First-principles data

hydroxylated monoclinic HfO2(-111), with 2.3 terminal OH and 2.3 bridging OH per nm², C atom (bonded to 3 H and Si; one of 3 alike) of intact adsorbed SiMe3(OMe), coverage 0.76 per nm² by HSE06 ΔSCF on r2SCAN+rVV10 geometries (remark: not checked against measurements; at best metastable, as a reacted form is lower) → core-level C 1s binding-energy shift (relative to C bonded to 3 H and Si in gaseous SiMe3(OMe)) 0.05 eV
bare Ru(0001), C atom (bonded to 3 H and C) of intact adsorbed RuCpEt(CO)2, coverage 0.99 per nm² by RPBE ΔSCF on r2SCAN+rVV10 geometries (remark: not checked against measurements; at best metastable, as a reacted form is lower; the hole is probably overscreened in this small cell; a charge-transfer final state, so the main line may lie higher) → core-level C 1s binding-energy shift (relative to C bonded to 3 H and C in gaseous RuCpEt(CO)2, after adding the adsorbate-free surface's work function) -0.61 eV
α-cristobalite SiO2(101) with 4.9 single silanols per nm², C atom (in a molecule with no bond to the surface; bonded to 2 H and 2 C; one of 2 alike) of intact adsorbed (benzene)(1,3-cyclohexadiene)ruthenium, coverage 0.61 per nm² by r2SCAN ΔSCF on r2SCAN+rVV10 geometries (remark: not checked against measurements) → core-level C 1s binding-energy shift (relative to C bonded to 2 H and 2 C in gaseous Ru(C6H6)(chd)) 0.25 eV, initial-state part of the C 1s shift (relative to C bonded to 2 H and 2 C in gaseous Ru(C6H6)(chd)) 0.73 eV, final-state (screening) part of the C 1s shift (relative to C bonded to 2 H and 2 C in gaseous Ru(C6H6)(chd)) -0.48 eV
amorphous Al2O3 with 7.2 OH per nm², C atom (bonded to 3 H and N; one of 2 alike) of intact adsorbed 1,3-dimethylimidazol-2-ylidene, coverage 0.90 per nm² by r2SCAN ΔSCF on r2SCAN+rVV10 geometries (remark: not checked against measurements; one small patch, and a learned potential made the glass; the surface is metastable, as it has a lower form) → core-level C 1s binding-energy shift (relative to C bonded to 3 H and N in gaseous IMe) -0.01 eV, initial-state part of the C 1s shift (relative to C bonded to 3 H and N in gaseous IMe) 0.84 eV, final-state (screening) part of the C 1s shift (relative to C bonded to 3 H and N in gaseous IMe) -0.85 eV
bare Mo(110), C atom (bonded to H, 2 C and Mo; one of 6 alike) of intact adsorbed Mo(C6H6)2, coverage 0.89 per nm² by RPBE ΔSCF on r2SCAN+rVV10 geometries (remark: not checked against measurements; partly dissociated, with a bond stretched by over 18%; at best metastable, as a reacted form is lower) → core-level C 1s binding-energy shift (relative to C bonded to H, 2 C and Mo in gaseous Mo(C6H6)2, after adding the adsorbate-free surface's work function) -0.85 eV